compound  system  theory  remark  isotropic ¹¹⁹Sn hyperfine coupling a [MHz]  axial ¹¹⁹Sn hyperfine coupling b (A∥ = a + 2b) [MHz]
rutile tin(IV) oxide  Ni(Sn) center, charge -1, spin 3/2, about D2h symmetry, nucleus: Sn with 6 O at 2.05 to 2.09 Å, 3.67 Å from the atom with the most spin, mean of 4 alike  hybrid DFT (HSE06)  the ground state is unsure; the isotropic part lacks core polarization  2.20  -1.33
baddeleyite-type hafnium(IV) oxide  S(O)–Sn(Hf), charge -1, spin 1/2, on the O site with 3 Hf at a mean 2.08 Å, about C1 symmetry, nucleus: Sn with 4 O at 2.04 to 2.27 Å and 1 S at 2.38 Å, part of the defect and with the most spin  hybrid DFT (HSE06)  this charge is never the stable one; the isotropic part lacks core polarization  -21663  -70.5